Calculations on a Cl atom (in ClMoO2; bonded to Mo) of the adsorbed product of the step MoO2Cl2 → MoO2Cl* + Cl* on pristine InAs(110) (coverage 0.64 × 10¹⁴ cm⁻²) with PBEsol ΔSCF on r2SCAN+rVV10 geometries (remark: not checked against measurements; the product may have lower forms; less sure, as electrons probably drifted into a level that the hole pulls down) yield a core-level Cl 2p3/2 binding-energy shift (relative to Cl bonded to Mo in gaseous MoO2Cl2) of -2.49 eV.
Calculations on a hydrogen interstitial defect complexed with substitutional silicon in diamond-cubic Ge (space group Fd-3m) (at the measured lattice, charge 0, spin 1/2, about C3v symmetry, nucleus: Ge with 4 Ge at 2.44 to 2.45 Å, 8.41 Å from the atom with the most spin, mean of 3 alike) with DD-PBE0 on HSE06 geometries (remark: this charge is never the stable one; probably depends on the cell's size; the isotropic part lacks core polarization) yield an isotropic ⁷³Ge hyperfine coupling a of -14.6 MHz and an axial ⁷³Ge hyperfine coupling b (A∥ = a + 2b) of -0.17 MHz.
With r2SCAN, we obtain for silicon-site vanadium complexed with carbon-site phosphorus in 4H-SiC (lowest-energy configuration for each charge state) (remark: not checked against measurements) a lowest principal value of the elastic dipole (positive if it expands the crystal) (charge +2, Fermi level at the valence band top) of -0.2 eV, a middle principal value of the elastic dipole (positive if it expands the crystal) (charge +2, Fermi level at the valence band top) of 25.9 eV and a highest principal value of the elastic dipole (positive if it expands the crystal) (charge +2, Fermi level at the valence band top) of 25.9 eV.
With r2SCAN + Kubo-Greenwood on PBEsol geometries, we obtain for randomly placed Re atoms on Al sites in Al3Sc (space group Pm-3m) (12.0 per 100 lattice sites, or 16% of the Al sites, atoms at rest, averaged over directions) a residual resistivity of 162 μΩ cm and a residual resistivity per defect concentration of 13 μΩ cm per % of sites.
With DD-RSH-CAM, we obtain for magnesium-site sodium in ordered Mg0.5Zn0.5Se (space group P-4m2) (alloy with ordered site occupancies) (remark: a charge may not be stable; this method missed its lab check) a transition level above valence band (+2/+1) of 0.17 eV and a transition level below conduction band (+2/+1) of 3.58 eV.
Calculations on a shorted capacitor of polar (Pca21) HfO2 (001) between Ni-ended NiSi2(001) electrodes (8 cation planes thick, fluorite-type NiSi2 strained to fit the film, abrupt single-domain model, polarization counted from cubic fluorite) with PBEsol on r2SCAN+rVV10 geometries (remark: the same calculation in HSE06 missed its lab check; the electrode is strained by up to 6.7%) yield a hole barrier (interface that the polarization points toward) of 1.53 eV.
Calculations on randomly located nitrogen interstitial defects (N_i) in Co (space group P63/mmc) (12.0 for every 100 sites of the host lattice, starting from ferromagnetic order) with PBEsol yield a shortest distance from N to the nearest N of 2.53 Å, a shortest distance from N to the nearest Co of 1.77 Å and a shortest distance from Co to the nearest Co of 2.32 Å.
With PBEsol, we obtain for the band of the umbrella of CH3 bonded to Si (3 modes per cell) at the reacting site before the step O-SiMe3* + AlCl3 → O-AlCl2* + SiMe3Cl (earlier: SiMe3(NMe2) binds at O-H and loses NMe2 as HNMe2) on Q³ α-cristobalite SiO2(101) surface (4.9 SiOH nm⁻²) (cell area 1.6 nm²) (remark: not checked against measurements; rough, from few k-points) an infrared intensity (per cell, summed over both in-plane directions) of 100 km/mol.